Simulation summary

Al2PtPd in P4/mmm, on the lattice of Mg2PtPd / MS1 / mean density of states in a window of roughly ±0.2 eV centred on EF: 0.415 states/eV per atom / mean carrier speed at the Fermi energy: 6.675 10⁵ m/s